Formula, System, Theory, Remark, "Transition-state energy relative to that on the clean surface, both referenced to the gas phase [eV]"
reaction Ru(MeCp)2* → Ru(MeCp)* + (MeCp)* on Ru(0001) precovered with 7.5 CO per nm², 1.59 nm² surface supercell, optB88-vdW//rev-vdW-DF2, the same calculation in rev-vdW-DF2 missed its lab check on clean surfaces' barriers; the clean surface was searched harder than the layer; the clean surface's value is doubtful, -0.21
elementary step HCOOH* → CHOH* + O* on C6H6-covered Mo(110) with 1.7 preadsorbed C6H6 per nm², 1.75 nm² surface supercell, RPBE//rev-vdW-DF2, "the barrier may be too high, as the path starts above the reactants' lowest state; the clean surface's cell may differ in width", 0.11